Calculated properties

When ordered AlP0.2As0.8 (space group R-3m, No. 166) (+3.6% uniaxial strain along [0001], other dimensions held) is calculated with HSE, the calculated electronic band gap is 0.00 eV.